Computed values

## CsNaPuF6 in P-31c
r²SCAN shifted to the HSE06 gap results
refractive index at 589 nm (E ⊥ c): 1.42
n (E ∥ c, λ = 589 nm): 1.40

## MoLi$_2$SiN$_4$ in I-4
r²SCAN shifted to the HSE06 gap results
refractive index at 589 nm (E ⊥ c): 2.46
n (E ∥ c, λ = 589 nm): 2.54

## SrAs$_2$ in P2$_1$/c
r²SCAN+rVV10 shifted to the HSE06 gap results
n (λ = 589 nm, E at 53° to a): 3.31
refractive index along the b axis at 589 nm: 3.85
refractive index (589 nm, 15° from c): 3.94

## MoKCl$_5$ in C2/c
r²SCAN+U+rVV10 shifted to the HSE06 gap results
refractive index (589 nm, 3° from c): 1.94
refractive index along the b axis at 589 nm: 2.22
refractive index nearly perpendicular to (100) at a wavelength of 589 nm: 2.23

## FeCdKCl$_5$ in C2/c
r²SCAN+U+rVV10 shifted to the HSE06 gap results
refractive index nearly perpendicular to (100) at a wavelength of 589 nm: 1.76
refractive index along the b axis at 589 nm: 1.78
refractive index (589 nm, 6° from c): 1.78

## CrTl$_2$Cl$_5$ in P4/mmm
r²SCAN+U+rVV10 shifted to the HSE06 gap results
refractive index at 589 nm (E ⊥ c): 2.04
n (E ∥ c, λ = 589 nm): 2.08

## BeNa$_2$H$_4$ in Pnma
r²SCAN shifted to the HSE06 gap results
a-axis refractive index at 589 nm: 1.69
refractive index along the b axis at 589 nm: 1.70
n (E ∥ c, λ = 589 nm): 1.70

## Na$_2$RbSbCl$_6$ in R3
r²SCAN+rVV10 shifted to the HSE06 gap results
refractive index at 589 nm (E ⊥ c): 1.88
n (E ∥ c, λ = 589 nm): 1.85

## Ta$_3$TeI$_7$ in P6$_3$mc
r²SCAN+rVV10 shifted to the HSE06 gap results
refractive index at 589 nm (E ⊥ c): 3.06
n (E ∥ c, λ = 589 nm): 2.81

## InSr$_3$P$_3$ in Cmce
r²SCAN+rVV10 shifted to the HSE06 gap results
a-axis refractive index at 589 nm: 3.30
refractive index along the b axis at 589 nm: 3.13
n (E ∥ c, λ = 589 nm): 3.10

## SnGeSe2 in Pmc21
r²SCAN+rVV10 shifted to the HSE06 gap results
a-axis refractive index at 589 nm: 5.50
refractive index along the b axis at 589 nm: 4.70
n (E ∥ c, λ = 589 nm): 5.72

## PuCrLaO$_6$ in P-31c
r²SCAN shifted to the HSE06 gap results
refractive index at 589 nm (E ⊥ c): 3.41
n (E ∥ c, λ = 589 nm): 2.34

## ScVP$_2$O$_8$ in C2/m
r²SCAN+U shifted to the HSE06 gap results
refractive index along the b axis at 589 nm: 1.74
refractive index (589 nm, 7° from c): 1.80
refractive index nearly perpendicular to (100) at a wavelength of 589 nm: 1.88

## CdCa$_4$Se$_5$ in R-3m
r²SCAN+rVV10 shifted to the HSE06 gap results
refractive index at 589 nm (E ⊥ c): 2.52
n (E ∥ c, λ = 589 nm): 2.51

## FeCo$_3$Li$_3$O$_8$ in C2/m
r²SCAN+U shifted to the HSE06 gap results
refractive index n for 589 nm light polarised normal to (001): 2.22
n (λ = 589 nm, E at 3° to a): 2.58
589 nm refractive index along an indicatrix axis inclined at 3° to b: 2.63

## Ba$_8$H$_2$As$_4$O in I4/mmm
r²SCAN+rVV10 shifted to the HSE06 gap results
refractive index at 589 nm (E ⊥ c): 3.18
n (E ∥ c, λ = 589 nm): 3.38

## CaKI$_3$ in Cmcm
r²SCAN shifted to the HSE06 gap with spin–orbit coupling results
a-axis refractive index at 589 nm: 1.93
refractive index along the b axis at 589 nm: 1.92
n (E ∥ c, λ = 589 nm): 1.93

## C16H11BrCl2O2 in P-1
r²SCAN+rVV10 shifted to the HSE06 gap results
n (λ = 589 nm, E at 6° to a): 1.65
refractive index (589 nm, 33° from c): 2.05
589 nm refractive index along an indicatrix axis inclined at 30° to b: 2.15

## monoclinic Sm$_2$O$_3$
r²SCAN shifted to the HSE06 gap results
n (λ = 589 nm, E at 14° to a): 2.00
refractive index (589 nm, 24° from c): 2.04
refractive index along the b axis at 589 nm: 2.05

## PaIn$_2$TlCl$_8$ in P2/m
r²SCAN+rVV10 shifted to the HSE06 gap results
n (λ = 589 nm, E at 23° to a): 2.03
refractive index along the b axis at 589 nm: 2.34
refractive index (589 nm, 38° from c): 2.60

## Pb$_2$TlCl$_5$ in P2$_1$/c
r²SCAN+rVV10 shifted to the HSE06 gap results
n (E ∥ c, λ = 589 nm): 2.24
refractive index along the b axis at 589 nm: 2.24
a-axis refractive index at 589 nm: 2.27

## ZnHgS$_2$ in Cm
r²SCAN shifted to the HSE06 gap results
refractive index along the b axis at 589 nm: 2.72
n (λ = 589 nm, E at 3° to a): 2.77
principal refractive index at 589 nm (axis nearly normal to the ab plane): 2.86

## BaAg2GeTe3S in P1, no. 1
r²SCAN+rVV10 shifted to the HSE06 gap results
n (λ = 589 nm, E at 34° to a): 3.15
refractive index (589 nm, 52° from c): 3.50
589 nm refractive index along an indicatrix axis inclined at 36° to b: 3.69

## BH$_3$Se in Pmc2$_1$
r²SCAN+rVV10 shifted to the HSE06 gap results
a-axis refractive index at 589 nm: 2.11
refractive index along the b axis at 589 nm: 1.79
n (E ∥ c, λ = 589 nm): 1.87